Simulation summary

SnHfO$_4$ [Cmmm]; PBEsol; lowest optical phonon at the zone centre (negative if imaginary): 119.2 cm⁻¹